compound, symmetry, system, theory, result
LuSc3AlN5, R3m, -, MACE-MPA-0 (machine-learned potential), cell volume per atom 11.3 Å^3/atom
InScGaAlO6, R3, +0.75% axial strain in the [0001] direction, PBEsol, E_strain 0.391 meV/atom; tension-positive uniaxial stress 1.835 GPa